We ran r2SCAN meta-GGA on YInAlGaO6 (R3, #146) (under biaxial strain of -0.5% in the (0001) plane) and found that its effective mass of electrons is 0.36 mₑ.

When SnSi4C5 (Imm2, #44) (under biaxial strain of -1% in the (001) plane) is calculated with GFN1-xTB (tight binding), the effective mass of electrons is 0.43 mₑ.

When Mg3ZnO4 (Pm-3m) (+2.25% shear strain between [001] and [110]) is calculated with GGA-PBEsol, the effective mass of electrons is 0.27 mₑ.

We ran GGA-PBE on Pb2ZrSnO6 (I4mm, #107) and found that its effective mass of electrons is 0.34 mₑ.

We ran PBEsol+D3 on CdZn2S2Te (Imm2, #44) (at the lattice parameters of MgZn2S2Te) and found that its effective mass of electrons is 0.10 mₑ.

We ran DFT-LDA on KLaSn2O6 (P4/mmm, #123) and found that its effective mass of electrons is 0.21 mₑ.

We ran rVV10 on Pb2ZnF6 (I4/mmm, #139) (at 5 gigapascals) and found that its effective mass of electrons is 0.86 mₑ.

We ran r²SCAN+rVV10 on hexagonal boron nitride and found that its effective mass of electrons is 0.54 mₑ.

When TaSbO5 (Pm, #6) is calculated with GGA-PBE, the effective mass of electrons is 0.47 mₑ.

When Al4SbAs3 (P-43m, #215) is calculated with SCAN, the effective mass of electrons is 0.19 mₑ.

We ran PBE+D3(BJ) on SnZnO2 (Cm) and found that its effective mass of electrons is 0.21 mₑ.

When CaSrTi2O6 (Amm2, #38) is calculated with r²SCAN+D3(BJ)-ATM, the effective mass of electrons is 0.67 mₑ.

When YScAlN3 (Imm2, #44) is calculated with GGA-PBEsol (remark: doubtful), the effective mass of electrons is 0.28 mₑ.

We ran MS2 on γ-GaSe (R3m) (remark: doubtful) and found that its effective mass of electrons is 0.13 mₑ. Experiment gives GaSe (phase not stated) an electron mass of 1.6 m_e (along c, indirect-gap conduction band minimum).

When PbZnS2 (R-3m, #166) (under biaxial strain of -1.5% in the (0001) plane) is calculated with AM05, the effective mass of electrons is 0.28 mₑ.

We ran PBE+D3(BJ) on In2Ga2Se3Te (Cm) and found that its effective mass of electrons is 0.07 mₑ.

We ran r2SCAN meta-GGA on Ti2Si3C5 (P3m1, #156) (remark: doubtful) and found that its effective mass of electrons is 1.55 mₑ.

When spinel CdRh2O4 (at the lattice parameters of ZnRh2O4) is calculated with revPBE, the effective mass of electrons is 0.52 mₑ.

We ran GGA-PBE on KLaTi2O6 (Amm2) and found that its effective mass of electrons is 0.99 mₑ.

We ran GGA-PBEsol on In3Ga2AlP6 (Cm, #8) and found that its effective mass of electrons is 0.11 mₑ.

When a freestanding sheet of Sb2Se2Te is calculated with DFT-LDA, the effective mass of electrons is 0.10 mₑ.

We ran GGA-PBE on Y2ScAlN4 (R3m, #160) (remark: doubtful: the gap is so narrow that the bands may be inverted) and found that its effective mass of electrons is 0.23 mₑ.

We ran GGA-PBEsol on MgV2O6 (C2/m) (-1.6% uniaxial strain along [100]) (remark: doubtful) and found that its effective mass of electrons is 2.85 mₑ.

When In2ClI (Amm2) (+2.4% biaxial strain in the (001) plane) is calculated with rVV10, the effective mass of electrons is 0.28 mₑ.